| Compound | Space group | Method | Heat of formation [eV per atom] | expt. |
|---|---|---|---|---|
| MnICl | P3m1 | r²SCAN+rVV10 | -1.19 | - |
| GaScYBr | P3m1 | r²SCAN | -0.79 | - |
| NaInO2 | R-3m | r²SCAN | -1.89 | - |
| η-MgZn2 | P63/mmc | PBEsol | -0.15 | formation enthalpy -32.7 kJ/mol (MgZn2 type (C14), 298 K) |